Compound & Space group & Case & Functional & Remark & Result \\
\hline
Sb4SiTe7 & P-3m1 & holes & HSE06 + spin-orbit coupling & - & thermopower at 900 K for a doping level of 1e+18 cm⁻³ 70 uV/K \\
NaCuO & I4/mmm, tetragonal & holes & HSE06 + spin-orbit coupling & The holes are so heavy that they may hop rather than move in bands, which the calculation assumes & thermopower at 900 K for a doping level of 1e+18 cm⁻³ 849 uV/K; thermopower at 900 K for a doping level of 1e+19 cm⁻³ 651 uV/K; thermopower at 900 K for a doping level of 1e+20 cm⁻³ 453 uV/K; thermopower at 900 K for a doping level of 1e+21 cm⁻³ 256 uV/K \\